When the gas-phase electron-impact dissociative ionization TaBr4 + e⁻ → Br⁺ + TaBr3 + 2e⁻ is calculated with CCSD(T)//ωB97X-D3(BJ) (remark: not checked against measurements; a ground state's spin is unsure), the thermodynamic threshold (T = 0 K) is 15.45 eV.
When the reaction Al-O + H2O → Al-OH + H-O of one molecule with one Al-O bond in amorphous Al3O3N (at one 1.74 Å bond picked for a low transition state, with the attacked Al bonded to 3 O and 1 N, and the leaving O to 3 Al at angles of 117° and 126° to the bond) is calculated with PBE0-D3(BJ) on r2SCAN+rVV10 geometries (remark: barely checked against measurements; a learned potential made the glass; other bonds change too; probably about 0.2 eV too low, to judge by coupled cluster on molecules; the search is unsure in glasses with a metal; includes the molecule's move from another atom, where it may react more easily; the attacked bond doesn't fully break), the energy barrier relative to the most stable pre-reaction complex at the bond is 0.73 eV.
When a free-standing α-PbO2-type (Pbcn) TiO2(110) slab with 5 cation layers (indexed on a 4.5 × 5.5 × 4.9 Å cell, bare) is calculated with one-shot HSE06 on r2SCAN+rVV10 orbitals and geometries (remark: this method missed its lab check; the k-mesh can miss a band edge), the bulk-referenced ionization potential (average of the two surfaces) is 8.19 eV.
When the 24 Ga atoms in amorphous InGaZnO4 with a low mass density of 5.53 g cm⁻³ (defect-free, quenched sample 2) is calculated with r²SCAN (remark: such values missed their lab check; a learned potential made the glass), the mean absolute ⁷¹Ga quadrupolar coupling constant C_Q over all sites is 17.0 MHz, the mean absolute ⁷¹Ga C_Q of the 18 GaO4 sites is 16.7 MHz and the mean absolute ⁷¹Ga C_Q of the 6 GaO5 sites is 17.9 MHz.
We ran HSE06 on r2SCAN geometries on Si3Ge (P-4m2) with C on 4.17% of the Si sites (1.5×10²¹ cm⁻³) (ordered alloy, periodic array of neutral dopants, site beside 4 Si, at the undoped r2SCAN lattice, site symmetry -42m, no spin-orbit coupling) (remark: not checked against measurements; another form is close in energy, and other methods may prefer it) and found that its free carriers per dopant in the host bands is 0.00 and its calculated minimum filled-to-empty band gap E_gap of the doped material across the Brillouin-zone sampling points is 0.854 eV.
We ran transition-state theory on r2SCAN+rVV10 on the reaction O-H* + Ru(tmm)(CO)3 → O-Ru(CO)3(tmm·H)* (Ru(tmm)(CO)3 = tricarbonyl(trimethylenemethane)ruthenium) at a full inhibitor layer of trimethoxy(phenyl)silane (bound by SiPh(OMe)3 + H* → SiC8H11O2* + CH4O; 2.1 per nm²) on amorphous SiO2 with 4.1 OH per 100 Å² of surface (1.45 nm² cell, gas at 10 Pa) (remark: not checked against measurements; one patch of a glass that a learned potential made; the slab has a lower form; with estimated vibrations) and found that its Arrhenius activation energy E_a with the adsorbed state as initial state, T = 250 °C is 1.59 eV, its log10(A / s⁻¹) for the reaction from the adsorbed state at 250 °C is 11.9, its log10(k/s⁻¹) from the adsorbed state at 250 °C is -3.4, its decadic logarithm of the reverse reaction rate constant, k in s⁻¹, at 250 °C is 3.7 and its log10 of forward reaction events per site per second at 250 °C, disregarding the reverse reaction is -11.3.
When the gas-phase reaction COF2 → CF2 + O is calculated with r2SCAN-D4//PBE0-D3(BJ) (remark: not checked against measurements), the DH_298 (bond dissociation enthalpy) is 680.1 kJ/mol.
We ran r²SCAN on an H atom (of a hydroxyl; nearest O at 0.972 and 2.59 Å; its O has Zn at 2.06 Å (which has 4 O), In at 2.24 Å (6 O), In at 2.30 Å (6 O)) at interstitial H (charge -1; as a hydroxyl; nearest metals Zn at 2.5 Å, In at 2.6 Å, In at 2.7 Å, In at 3.4 Å and In at 3.6 Å) in a-InGaZnO (In:Ga:Zn = 10:1:1) (remark: such values missed their lab check, which had only other elements; a learned potential made the glass; it may ionize in a larger cell; metals trap two of the electrons, and in HSE06 such forms are almost never as stable as charge +1; includes a lasting rearrangement of the glass) and found that its C_Q (e²qQ/h) of ²H is 0.286 MHz and its asymmetry parameter of the nuclear quadrupole interaction is 0.02.
We ran r2SCAN ΔSCF on r2SCAN+rVV10 geometries on a C atom (in C8H8O2Ru; bonded to H, 2 C and Ru; one of 2 alike) of reacted tricarbonyl(1,3-cyclohexadiene)ruthenium (split into C8H8O2Ru (on Mo and O) and CO (on Mo)) on Mo(110), with half a layer of O in threefold hollows (2×1) (coverage 0.89 per nm²) (remark: not checked against measurements; other products may be lower) and found that its core-level C 1s binding-energy shift (relative to C bonded to H, 2 C and Ru in gaseous Ru(chd)(CO)3, 1.41, 1.43 and 2.19 Å from its heavy neighbours, after adding the adsorbate-free surface's work function) is -2.12 eV, its initial-state part of the C 1s shift (relative to C bonded to H, 2 C and Ru in gaseous Ru(chd)(CO)3, 1.41, 1.43 and 2.19 Å from its heavy neighbours, after adding the adsorbate-free surface's work function) is 0.18 eV and its final-state (screening) part of the C 1s shift (relative to C bonded to H, 2 C and Ru in gaseous Ru(chd)(CO)3, 1.41, 1.43 and 2.19 Å from its heavy neighbours, after adding the adsorbate-free surface's work function) is -2.30 eV.
We ran HISS on interstitial H in amorphous In-Ga-Zn oxide (In:Ga:Zn = 2:3:1) (174-atom sample no. 5) (remark: a learned potential made the glass; not checked against measurements) and found that its (+1/-1) transition level below the conduction band minimum (most stable site for each charge state, hydride only for charge -1) is -0.54 eV and its (+1/-1) charge transition level below the conduction band minimum, between the most stable site of each charge state is -0.41 eV.
When the gas-phase dissociative electron attachment e⁻ + SbMe2(NCO) → SbMe2⁻ + NCO is calculated with ωB97M-V//ωB97X-D3(BJ) (remark: not checked against measurements), the thermodynamic threshold (T = 0 K) is 2.65 eV.
When Pca2₁ ZrO2 with 3.12% Ba on cation sites, compensated by vacancies on 1.56% of O sites (stress-free, one quasi-random Zr31BaO63 cell, single domain, axis 1 the long one and 3 along the polarization as counted from fluorite) is calculated with HSE06 (remark: not checked against measurements), the elastic constant C11 is 329 GPa, the elastic constant C22 is 366 GPa, the elastic constant C33 is 371 GPa, the elastic constant C23 is 120 GPa, the elastic constant C13 is 94 GPa and the elastic constant C12 is 122 GPa.